{"compound": "hexagonal Pd5La", "space_group": "P6/mmm", "method": "DFT-PBE", "formation energy from the elements [eV atom⁻¹]": -0.57}
{"compound": "tetragonal RhLiH3", "space_group": "I4/mmm", "method": "the learned potential PET-MAD, at its own relaxed structure and not DFT's", "volume per atom (ML potential) [A^3/atom]": 8.53, "formation energy calculated with a machine-learned force field (MLFF) [eV atom⁻¹]": -0.203, "energy above competing phases from a machine-learned potential [meV atom⁻¹]": 112}
{"compound": "orthorhombic AuCs2As", "space_group": "Cmcm", "method": "DFT-r2SCAN", "net spin moment [μ_B/atom]": 0.00}
{"compound": "tetragonal Cr2RbF7", "space_group": "P4/mmm", "method": "r2SCAN+U", "formation energy from the elements [eV atom⁻¹]": -3.06}
{"compound": "Li4VI6F", "space_group": "Cm", "method": "r2SCAN+U+rVV10", "formation energy from the elements [eV atom⁻¹]": -1.34}
{"compound": "tetragonal NbAgRb2S4", "space_group": "I-4", "method": "r2SCAN+rVV10", "net spin moment [μ_B/atom]": 0.00}
{"compound": "galaxite (Al2MnO4)", "method": "r2SCAN+U+rVV10", "net spin moment [μ_B/atom]": 0.00}
{"compound": "rhombohedral Ba3P2O8", "space_group": "R-3m", "method": "DFT-r2SCAN", "bulk elastic modulus [GPa]": 80}
{"compound": "orthorhombic FeNa2Br4", "space_group": "Cmmm", "method": "r2SCAN+U", "atomic volume [A^3/atom]": 28.3}
{"compound": "hexagonal NaGeCl3", "space_group": "P63", "method": "HSEsol", "theoretical band gap [eV]": 4.44}
{"compound": "SiB5C", "space_group": "C2/m", "method": "DFT-PBE", "theoretical density [g/cc]": 2.52, "cohesive energy [eV atom⁻¹]": 6.07}
{"compound": "CuGaBr4", "space_group": "I-4", "method": "r2SCAN+rVV10", "net spin moment [μ_B/atom]": 0.00}